DFT results

VSeS (#187) was studied in PBE+D3(BJ), where its total magnetic moment per atom equals 0.27 μB per atom.